Crystal	Case	Theory	Remark	E_des of the etch product [eV]
α-AlF3(01-12) at its sixfold-coordinated site	reaction Al(NH3)2* + 3 F* → Al vacancy + AlF3(NH3)2(g) at a top Al atom (originally bonded to 6 F), 1.92 nm² cell	rev-vdW-DF2//r²SCAN+rVV10	not checked against measurements; a state may be metastable	4.11
CuCl(110)	reaction Cu(dmae)* → Cu vacancy + Cu(dmae)(g) (dmae = 2-dimethylaminoethoxide) at a top Cu atom (originally bonded to 3 Cl), 1.60 nm² cell	ωB97M-V//r²SCAN+rVV10	not checked against measurements; the whole slab distorted, so it may not be the real surface	3.30